Simulation summary

SnBr2 (P6_3/m), neutral Br self-interstitial, 36-atom cell by rVV10 => net spin magnetization integrated over the cell 1 Bohr magnetons, largest on-site spin moment 0.256 Bohr magnetons
Ni3CuSn3(010) slab (Cm), 8.1 Å film by hybrid DFT (HSE06) => electronic DOS in a window of about ±0.2 eV centered on the Fermi energy 0.390 states/eV per atom
SrLa2InN (P4/mmm), neutral vacant N site, 30-atom cell, from the pure elements by SevenNet-0 (machine-learned potential) => defect formation enthalpy ΔH_f 2.80 eV
RbBaBr3(100) slab (Pmmn), 4.9 Å film by HSE12s => calculated lowest direct bandgap 5.191 eV
stannite Cu2HgSnSe4 (I-42m), Ru dopant on a Sn site, 1 in 5 by MN15 => net spin magnetization integrated over the cell 2 Bohr magnetons, largest on-site spin moment 0.997 Bohr magnetons
YbCuSb (Cmc2_1), Sn dopant on a Sb site, 1 in 8 by BEEF-vdW => electronic DOS in a window of about ±0.4 eV centered on the Fermi energy 0.154 states/eV per atom
MgYPdAu, film, in (110) orientation,, about 12 Å thick by DFT-PBEsol => lattice parameter a 4.775 angstrom, b 6.753 angstrom, mean nearest-neighbor separation 2.830 angstrom, separation of the outermost nuclei along the surface normal 9.735 angstrom
Nb2C (Pnma) by HSEsol+SOC => electronic DOS in a window of about ±0.4 eV centered on the Fermi energy 0.220 states/eV per atom
SrCaAu2Sn2 (P-3m1) by optB86b-vdW (remark: doubtful: it includes the strain energy of another functional's geometry) => ΔH_f -0.76 eV atom⁻¹
NbWRu2Co4 (P4mm) by DFT-PBEsol => electronic DOS in a window of about ±0.4 eV centered on the Fermi energy 0.932 states/eV per atom
La3Cu2Zn (P4/mmm) by DFT-PBEsol => lowest ω_opt(Γ) (< 0 if imaginary) 49.14 1/cm
NbV2C2 (R-3m), (11-20) surface, 6.0 Å film by DFT (LDA) => electronic DOS in a window of about ±0.2 eV centered on the Fermi energy 0.822 states/eV per atom
CaPdCuZn (R3m) by PET-OMat-S (machine-learned potential) => Hill-averaged shear modulus G_H 22.70 GPa, polycrystalline Young's modulus (Hill) 58.45 GPa, elastic stiffness constant C11 111.1 GPa, elastic stiffness constant C12 50.20 GPa, elastic stiffness constant C13 16.57 GPa, elastic stiffness constant C33 58.86 GPa
In4Ga3AlSb8 (Pm), Hg dopant on a Ga site (site 1 of 3), 1 in 6 by PET-MAD-S 1.6 (machine-learned potential) => ΔE_sub 0.74 eV
Ag7Al3(110) slab (Pmm2), 4.7 Å film by hybrid DFT (HSE06) (remark: doubtful: it includes the strain energy of another functional's geometry) => surface energy per unit area 0.71 J m⁻²
RhCo(101) slab (P4/mmm), 10.5 Å film by DFT (r2SCAN) => vacuum work function 4.93 eV
TiSn4Se10 (C2/m), nanosheet, 1 layer by DFT (LDA) => calculated electronic band gap 0.00 eV
Cu3PSSe3 (Cm), Te dopant on a Se site (site 1 of 2), 1 in 12 by hybrid DFT (HSE06) => calculated largest spacing between adjacent energy levels near the Fermi level 1.386 eV, calculated electronic gap between occupied and empty levels 1.386 eV
Hf4ZnGaN2 (P-6m2), neutral vacant Hf site (site 2 of 2), 32-atom cell by DFT-PBEsol => electronic DOS in a window of about ±0.4 eV centered on the Fermi energy 0.383 states/eV per atom
L12 Au3Cu, Hg dopant on an Au site, 4.17% Hg by hybrid DFT (HSE06) => electronic DOS in a window of about ±0.4 eV centered on the Fermi energy 0.249 states/eV per atom
orthorhombic CoSe2 (Pnnm) by hybrid DFT (HSE06) => electronic DOS in a window of about ±0.2 eV centered on the Fermi energy 0.685 states/eV per atom
VGe2(100) slab (I4/mmm), 8.1 Å film by PET-OMat-S (machine-learned potential) => surface energy per unit area 1.52 J m⁻²
PdSe6I2 (P-1) by HSE03 => calculated lowest direct bandgap 1.432 eV
YScSb(100) slab (P4/nmm), 4.3 Å film by HSE03 (remark: doubtful: it includes the strain energy of another functional's geometry) => surface energy per unit area 1.19 J m⁻²
Ba2SrSTeSe (Pm) by DFT (r2SCAN) => average distance d_avg from Ba to the 6 nearest atoms 3.312 angstrom, average distance d_avg from Sr to the 6 nearest atoms 3.279 angstrom
Mg2SSe(100) slab (Pmmn), 5.6 Å film by DFT (r2SCAN) => surface energy per unit area 1.06 J m⁻²
ScZrIrAg (F-43m) by DFT-PBEsol => bulk modulus B 150 GPa
Y5N (R-3m), C dopant on a N site, 1 in 4 by DFT-PBEsol => ΔE_sub 2.50 eV
TaPt2Se6 (P-3m1), vanadium dopant on a Ta site, 1 in 4 by DFT (r2SCAN) (remark: doubtful: it includes the strain energy of another functional's geometry) => ΔE_sub -0.51 eV
Sc3Ru2Al(101) slab (P4/mmm), 6.1 Å film by r2SCAN+SOC => surface energy per unit area 2.01 J m⁻²
Na2LaSbS4 (P2/m) by DFT (LDA) => ΔH_f -1.35 eV atom⁻¹
body-centered cubic V by r2SCAN+SOC => electronic DOS in a window of about ±0.4 eV centered on the Fermi energy 1.590 states/eV per atom